the reaction MoBr* + H* → Mo* + HBr* on Mo(321) | harmonic transition-state theory on optB88-vdW//rev-vdW-DF2 (remark: the same calculation in rev-vdW-DF2 missed its lab check on barriers; no saddle, and the path may rise further) | log10 of the forward rate constant in s⁻¹ (200 °C, per site at unit coverages): -15.3 | log10 of the forward rate constant in s⁻¹ (300 °C, per site at unit coverages): -10.1 | log10 of the forward rate constant in s⁻¹ (400 °C, per site at unit coverages): -6.5
Langmuir–Hinshelwood step cyclo[CH(O)CH2CH2CHCHCH2CH2CH](a) + O(a) → cyclo[CCH(O)CH2CH2CHCHCH2CH2](a) + OH(a) over Ir(111) | harmonic transition-state theory on RPBE//rev-vdW-DF2 | log10 of the forward rate constant in s⁻¹ (200 °C, per site at unit coverages): 3.7 | log10 of the forward rate constant in s⁻¹ (300 °C, per site at unit coverages): 5.4 | log10 of the forward rate constant in s⁻¹ (400 °C, per site at unit coverages): 6.7 | log10 of the backward rate constant in s⁻¹ (300 °C, per site at unit coverages): 3.2
reaction Ni(iPr-amd)2* + H* → Ni(iPr-amd)* + HiPr-amd* on Ni-terminated δ-Ni2Si(100) (axes b < a < c), HiPr-amd: N,N'-diisopropylacetamidine, iPr-amd: N,N'-diisopropylacetamidinate | harmonic transition-state theory on rev-vdW-DF2 (remark: this method missed its lab check on barriers; only an estimate, as no saddle converged) | log10 of the forward rate constant in s⁻¹ (200 °C, per site at unit coverages): 0.6 | log10 of the forward rate constant in s⁻¹ (300 °C, per site at unit coverages): 2.9 | log10 of the forward rate constant in s⁻¹ (400 °C, per site at unit coverages): 4.6 | log10 of the backward rate constant in s⁻¹ (300 °C, per site at unit coverages): -12.1
reaction AlBr* → Al* + Br* on Al-terminated γ-TiAl(110) | harmonic transition-state theory on rev-vdW-DF2 (remark: this method missed its lab check on barriers) | log10 of the forward rate constant in s⁻¹ (200 °C): 3.2 | log10 of the forward rate constant in s⁻¹ (300 °C): 4.8 | log10 of the forward rate constant in s⁻¹ (400 °C): 5.9 | log10 of the backward rate constant in s⁻¹ (300 °C, per site at unit coverages): 11.4 | log10 of the reaction probability per collision from the gas (300 °C): 0.0
ligand dissociation step *Al(CH3CH(CH2)CH3)3 → *Al(CH3CH(CH2)CH3)2 + *CH3CH(CH2)CH3 over the Al–Ir-terminated IrAl (110) facet | harmonic transition-state theory on RPBE//rev-vdW-DF2 (remark: no saddle, as the path falls straight to the products; the reactant is unbound in this method, so this means little) | log10 of the forward rate constant in s⁻¹ (200 °C): 13.0 | log10 of the forward rate constant in s⁻¹ (300 °C): 13.1 | log10 of the forward rate constant in s⁻¹ (400 °C): 13.1
H2O2* → 2 OH* on CH3C-precovered Rh(111) (6.0 CH3C/nm²), supercell area of 1.01 nm² | harmonic transition-state theory on optB88-vdW//rev-vdW-DF2 (remark: the same calculation in rev-vdW-DF2 missed its lab check on clean surfaces' barriers) | log10 of the forward rate constant in s⁻¹ (200 °C): 12.1 | log10 of the forward rate constant in s⁻¹ (300 °C): 12.3 | log10 of the forward rate constant in s⁻¹ (400 °C): 12.4 | log10 of the backward rate constant in s⁻¹ (300 °C, per site at unit coverages): -8.0
CHC(ad) → C2(ad) + H(ad) on Co/Si-terminated CoSi(100) precovered with 13.7 × 10¹⁴ Si atoms/cm², supercell area of 1.17 nm² | harmonic transition-state theory on r2SCAN+rVV10//rev-vdW-DF2 (remark: the same calculation in rev-vdW-DF2 missed its lab check on clean surfaces' barriers; the slab's lower magnetic state isn't used) | log10 of the forward rate constant in s⁻¹ (200 °C): -7.0 | log10 of the forward rate constant in s⁻¹ (300 °C): -3.4 | log10 of the forward rate constant in s⁻¹ (400 °C): -0.9
the reaction Cu(CH3C(O)CHC(CH2)O)(P(CH3)3)* → Cu(P(CH3)3)* + CH3C(O)CHC(CH2)O* on Cu(111) | harmonic transition-state theory on optB88-vdW//rev-vdW-DF2 (remark: the same calculation in rev-vdW-DF2 missed its lab check on barriers) | log10 of the forward rate constant in s⁻¹ (200 °C): 7.6 | log10 of the forward rate constant in s⁻¹ (300 °C): 8.6 | log10 of the forward rate constant in s⁻¹ (400 °C): 9.2 | log10 of the backward rate constant in s⁻¹ (300 °C, per site at unit coverages): 13.1
the reaction AlH3Cl* → AlH3* + Cl* on Al/Rh-terminated RhAl(110) | harmonic transition-state theory on rev-vdW-DF2 (remark: this method missed its lab check on barriers) | log10 of the forward rate constant in s⁻¹ (200 °C): 7.6 | log10 of the forward rate constant in s⁻¹ (300 °C): 8.6 | log10 of the forward rate constant in s⁻¹ (400 °C): 9.2 | log10 of the backward rate constant in s⁻¹ (300 °C, per site at unit coverages): 9.8
reaction Ti(CH3CH(CH2)CH3)(N(CH3)2)2Cl* → Ti(N(CH3)2)2Cl* + CH3CH(CH2)CH3* on Al-terminated Al3Ti(110) | harmonic transition-state theory on r2SCAN+rVV10//rev-vdW-DF2 (remark: the same calculation in rev-vdW-DF2 missed its lab check on barriers) | log10 of the forward rate constant in s⁻¹ (200 °C): 7.6 | log10 of the forward rate constant in s⁻¹ (300 °C): 8.6 | log10 of the forward rate constant in s⁻¹ (400 °C): 9.3 | log10 of the backward rate constant in s⁻¹ (300 °C, per site at unit coverages): 2.9
the reaction Ru(PF2)2(PF3)2* → Ru(PF2)2(PF3)* + PF3* on Ru(0001) | harmonic transition-state theory on r2SCAN+rVV10//rev-vdW-DF2 (remark: the same calculation in rev-vdW-DF2 missed its lab check on barriers) | log10 of the forward rate constant in s⁻¹ (200 °C): 6.6 | log10 of the forward rate constant in s⁻¹ (300 °C): 7.6 | log10 of the forward rate constant in s⁻¹ (400 °C): 8.3
dissociation of adsorbed Si2H6 to adsorbed SiH3SiH2 and H on Sc/Si-terminated ScSi(010) (unit cell with c < a < b) | harmonic transition-state theory on rev-vdW-DF2 (remark: this method missed its lab check on barriers) | log10 of the forward rate constant in s⁻¹ (200 °C): 11.2 | log10 of the forward rate constant in s⁻¹ (300 °C): 11.5 | log10 of the forward rate constant in s⁻¹ (400 °C): 11.8 | log10 of the backward rate constant in s⁻¹ (300 °C, per site at unit coverages): 8.2 | log10 of the reaction probability per collision from the gas (300 °C): 0.0